| compound | symmetry | case | theory | remark | surface energy referenced to the bulk and molecular H₂ [J m-2] |
|---|---|---|---|---|---|
| hexagonal-diamond Ge | - | (101̄0) surface plane, H-capped slab of thickness 10.4 Å | PET-OMat-S+D3(BJ) (machine-learned potential) | - | 0.395 |
| Si₃GeSn₂ | Imm2 | (100) surface plane, H-capped slab of thickness 4.2 Å | GGA-PBE | - | 0.235 |
| SnGeSi₄ | Imm2 | (010) surface plane, H-capped slab of thickness 12.0 Å | r²SCAN | - | 0.151 |
| 4H-SiC | P63mc | (10-10) surface, 10.7 Å film, hydrogen-capped | r2SCAN+rVV10 | doubtful: it includes the strain energy of another functional's geometry | 0.161 |